Simulation summary

monoclinic Cu2RbFrTe2 (space group Cm) | r2SCAN+rVV10 | hole effective mass along b 0.17 m_0 | hole effective mass m_h* at 3° from the (001) normal 10 m_0 | hole band mass in a direction inclined at 3° to [100] 18 m_0